Formula	Symmetry	System	Method	Result
BaSrF2	R-3m	-	r2SCAN-L	density of states N(E) averaged over approximately E_F ± 0.2 eV 0.277 states/eV per atom; average v_F 2.797 10⁵ m/s
rhombohedral CoPt3Cu3 intermetallic	R3m	(11-20) surface, 4.0 Å thick	DFT (PBEsol)	density of states N(E) averaged over approximately E_F ± 0.2 eV 1.349 states/eV per atom; spin polarization near the Fermi level -35.54 %; maximum site-projected spin moment 1.915 Bohr magnetons
orthorhombic Fe2Pd7 intermetallic	Fmmm	-	optPBE-vdW	density of states N(E) averaged over approximately E_F ± 0.2 eV 0.825 states/eV per atom; spin polarization near the Fermi level -58.24 %; maximum site-projected spin moment 3.201 Bohr magnetons
tetragonal Mg6AuZn intermetallic	I4/mmm	(100) surface, 4.6 Å thick	hybrid DFT (HSE06)	density of states N(E) averaged over approximately E_F ± 0.2 eV 0.350 states/eV per atom
CaLaNi4Ge2	P-6m2	(11-20) surface, 10.2 Å film	DFT (r2SCAN)	density of states N(E) averaged over approximately E_F ± 0.2 eV 0.646 states/eV per atom
IrAuSn4 intermetallic	-	(101)-cut slab, ~11 Å slab cut parallel to {111} of the cubic parent structure, with Pb occupying the outermost Sn sites	rMS-RPBEl	density of states N(E) averaged over approximately E_F ± 0.2 eV 0.387 states/eV per atom
NbW	Fd-3m	(111) surface, 11.1 Å film	HISS	density of states N(E) averaged over approximately E_F ± 0.2 eV 0.759 states/eV per atom
hexagonal scandium copper zinc silicide (Sc3CuZn3Si2)	P-62m	(10-10) surface, 22.1 Å thick	DFT (r2SCAN)	density of states N(E) averaged over approximately E_F ± 0.2 eV 0.351 states/eV per atom